Calculated properties

DFT-r2SCAN gives YNiBi (space group P63mc) a cell volume per atom of 22.2 Å^3/atom.
DFT-r2SCAN gives PtOsRe8 (space group Pm) a crystal density of 21.32 g/cm³, an energy above the lowest-energy combination of other phases of 36 meV atom⁻¹, an atomisation energy per atom of 7.51 eV/atom and a DOS(E_F) of 0.73 per eV per atom.
r2SCAN+rVV10 predicts that Mg2Ga2Sb2TeSe (space group Pm) has a crystal density of 4.53 g/cm³, an energy above the lowest-energy combination of other phases of 93 meV atom⁻¹ and an atomisation energy per atom of 3.20 eV/atom.
G0W0 from r2SCAN gives TaPbS3 (space group Pnma) (start: r²SCAN) a G0W0 quasiparticle lifetime of electrons 2 eV above the Fermi level of 2.7 fs, an electron λ_inel (2 eV, G₀W₀) of 0.5 nm, a quasihole lifetime at 2 eV from one-shot GW of 7.7 fs, a G0W0 hole inelastic mean free path at 2 eV of 2.2 nm and an electron λ_inel (5 eV, G₀W₀) of 0.5 nm.
r2SCAN+rVV10 predicts that Sn2CuIr2ZrHfLi (space group R3m) has a calculated E_gap of 0.61 eV.
r2SCAN+DMFT at 600 K with a fixed double counting gives CsFe4Te4 (space group Imm2) a relative change in ρ at one-tenth of the assumed scattering rate of 2 %, a thermoelectric power factor S²σ of the paramagnetic phase at 600 K from DMFT of 0.1 μW/(cm K²) and a paramagnetic-state electron thermal conductivity at 600 K from dynamical mean-field theory of 1.5 W/mK.
DFT-HSE06 predicts that Ga3Al5O12 (space group R3) has a calculated E_gap of 6.36 eV.
r2SCAN+D4 predicts that Ta2O9Se2 (space group C2/m) has a shear modulus of elasticity of 30 GPa and a modulus of elasticity of 81 GPa.
r2SCAN+U predicts that Cr16O23 (space group C2) has a shear modulus of elasticity of 113 GPa and a modulus of elasticity of 289 GPa.
r2SCAN+U gives Ba2SrCoO6 (space group P-1) a calculated E_gap of 1.27 eV.
DFT-r2SCAN gives Ta3B2S3 (space group P3m1) an ω_log of 22.4 meV, a London magnetic penetration depth of the defect-free crystal from r2SCAN of 66 nm, a ξ_clean (r²SCAN) of 3944 nm and an electron–phonon coupling constant times mean square phonon energy in r2SCAN of 413 meV².
DFT-r2SCAN gives Ti3CoI2 (space group P63mc) a total magnetic moment per atom of 0.17 μB/atom.
DFT-r2SCAN gives RuAs3 (space group Im-3) (remark: the magnetic order is undecided) a highest magnetic moment on any atom of 0.11 μ_B, a magnetization of 0.03 T, a Fermi-level spin polarization magnitude of 9 % and an energy by which FM order is favored over the best competing order of 1 meV per magnetic atom.
DFT-r2SCAN gives a (010)-oriented Al6Ba3Ge2O16 surface (space group C2) (remark: may be polar) a specific surface energy of 1.29 J m⁻².
r2SCANh predicts that Hf6Al12ScLa6Ca6SbO48 (space group R-3) has a ΔH_f of -3.52 eV/atom.
r2SCAN+U gives Ni6K5O12 (space group P1) a shear modulus of elasticity of 22 GPa and a modulus of elasticity of 57 GPa.
Boltzmann equation in the hybrid HSE06, with Ga's mass set to 100 predicts that ZnGaON (space group R3m) (temperature: 300, grain: 20, mass of: Ga, mass: 100.0) has a coherence fraction κ_C/κ_L at 300 K (HSE06 phonon BTE, one element's mass changed) of 0.35 %, a 4ph share of the total scattering rate of heat-carrying phonons at 300 K (HSE06 phonon BTE, mass substitution on one element) of 5.4 %, a phonon mean free path at 50% cumulative lattice thermal conductivity at 300 K (BTE, HSE06, one element's mass changed) of 203.1 nm, a κ_lat(300 K) along the a axis from the BTE with HSE06 force constants and mass substitution on one element of 64.35 W/mK, a κ_L along b at 300 K (BTE, HSE06, one element's mass modified) of 64.35 W/mK and a c-axis κ_L at 300 K (HSE06, phonon BTE, one element's mass modified) of 60.19 W/mK.
DFT-r2SCAN gives Al2LiF7 (space group C2/c) a shear modulus of elasticity of 59 GPa and a modulus of elasticity of 132 GPa.
DFT-r2SCAN predicts that a (0001)-oriented CrInTe2 surface (space group P-3m1) has a work function φ of 3.93 eV.
Boltzmann equation in r2SCAN+rVV10 gives Bi28Sn11Sr28K4 (space group P222) an off-diagonal share of the phonon thermal conductivity at 300 K (r2SCAN including dispersion interactions) of 49 %, a r2SCAN Boltzmann-transport lattice thermal conductivity anisotropy (highest/lowest direction) at 300 K of 1.25, a smallest principal value of the lattice thermal conductivity tensor at 300 K from the Boltzmann transport equation with r²SCAN of 0.26 W/mK, a r2SCAN+vdW average phonon linewidth-to-frequency ratio at 300 K of 4.1 % and a directionally averaged lattice thermal conductivity κ_L at 300 K from the r2SCAN phonon BTE of 0.29 W/mK.
DFT-HSE06 gives Sr4SnTe5 (space group R-3m) a calculated E_gap of 1.98 eV.
DFT-PBEsol gives BeGaBO4 (space group R3) (temperature: 300) a lattice thermal conductivity along the most conductive direction at 300 K from the Boltzmann transport equation with PBEsol of 23.94 W/mK, a PBEsol-BTE mean phonon thermal conductivity at 300 K neglecting phonon-isotope scattering of 18.97 W/mK, a τ_4ph⁻¹/τ_tot⁻¹ of heat-carrying modes (300 K, BTE, PBEsol) of 3.3 %, a phonon mean free path at 50% cumulative lattice thermal conductivity at 300 K (BTE, PBEsol) of 184.6 nm, a lattice thermal conductivity along the a axis at 300 K from the Boltzmann transport equation with the PBEsol functional of 16.18 W/mK and a BTE-calculated LTC parallel to the b axis at 300 K using the PBEsol functional of 16.18 W/mK.
DFT-r2SCAN gives a (150)-oriented Pb3Ac surface (space group Cmcm) a specific surface energy of 0.57 J m⁻².
strained cells' levels (r2SCAN, without spin-orbit coupling) gives Cu3TlS2 (space group P-3m1) (temperature: 900, bands: hse06, carriers: holes, doping: 19) a valence-band deformation potential of 0.7 eV.
DFT-r2SCAN predicts that AlLa2I3 (space group P-3m1) has a bandwidth of hyperbolic dispersion of 0.02 eV, a C* (CIE L*C*h) of 5, a L* of 53, an a* value of 5, a b* value of 0.0 and a plasma energy (minimum over polarisation directions) of 0.14 eV.
DFT-r2SCAN predicts that NaWN2 (space group P63/mmc) has a width of the transparency window above the lowest plasmon of 0.02 eV, a bandwidth of hyperbolic dispersion of 0.58 eV, a C* (CIE L*C*h) of 14, a L* of 41, an a* value of 2 and a b* value of -14.
DFT-r2SCAN predicts that TiGeO3 (space group R-3) has a total magnetic moment per atom of 0.00 μB/atom.
r2SCAN+rVV10 predicts that Pb3Ge10Te10S3 (space group R3) has a crystal density of 6.29 g/cm³, an energy above the lowest-energy combination of other phases of 68 meV atom⁻¹ and an atomisation energy per atom of 3.39 eV/atom.
DFT-r2SCAN gives Si7As5 (space group P2/m) a B_0 of 31 GPa.
DFT-r2SCAN predicts that a (001)-oriented Zn4Zr5 surface (space group I4/mmm) has a specific surface energy of 1.64 J m⁻².
DFT-r2SCAN gives ScTi(BO3)2 (space group P21/c) (temperature: 300, grain: 20) a four-phonon (4ph) share of scattering among the phonons responsible for heat transport at 300 K from the Peierls–Boltzmann equation in r2SCAN of 3.6 % and a phonon MFP at 50% of cumulative κ_L at 300 K from the Boltzmann transport equation with r2SCAN of 31.1 nm.
r2SCAN+rVV10 predicts that BeHfSi (space group P63/mmc) has a transport spin polarisation P_t (negative for minority spin) of 0.00 %, an rms Fermi velocity of 6.14 10⁵ m/s, a smallest unscreened plasma frequency for any polarisation direction of 2.81 eV, a resistivity–MFP product of 40.5 10⁻¹⁶ Ω m², a ρλ along the best axis of 39.5 10⁻¹⁶ Ω m² and a resistivity times electron mean free path along the axis where the product is largest of 41.0 10⁻¹⁶ Ω m².